Computed values

formula	space group	case	method	remark	result
Cu2CdSiSe2Te2	C2	-	MACE-MPA-0 (machine-learned potential)	-	bulk modulus B 49 GPa
Rh2ZnIn	P4/mmm, #123	-	DFT-PBEsol	-	density of states N(E) averaged over approximately E_F ± 0.2 eV 0.324 states/eV per atom; average electron speed at the Fermi level 6.064 10⁵ m/s
YScZn2	P4/mmm, #123	-	r2SCAN+D3(BJ)	-	ρ_0λ within the basal plane 11.42 10⁻¹⁶ Ω m²
NbTiGe	I4/mmm	-	SevenNet-l3i5 (machine-learned potential)	without LO-TO splitting	highest phonon wavenumber at q = 0 (without LO–TO splitting) 286 cm-1
La4Lu	R-3m	at 2 GPa	PET-MAD-S 1.6 (machine-learned potential)	-	V/N 32.5 Å³/atom
HfPb2GeO8	Cmm2, #35	-	DFT-PBEsol	-	VRH shear modulus G 76.31 GPa; Young's modulus (Voigt–Reuss–Hill average) 200.2 GPa; Poisson's ratio ν_H in the Hill approximation 0.312; longitudinal wave speed c_L in a polycrystal 5.616 km s⁻¹; transverse elastic wave velocity in the polycrystal 2.937 km s⁻¹
RbIn2BiI6	R3	-	HISS	doubtful	m_e* 1.36 m_0
MgIrGa	I4mm	+2% biaxial strain in the (001) plane, other dimensions held	DFT-r2SCAN	-	wavenumber of the lowest-lying optical phonon at the Brillouin zone centre (negative if imaginary) 153.2 cm-1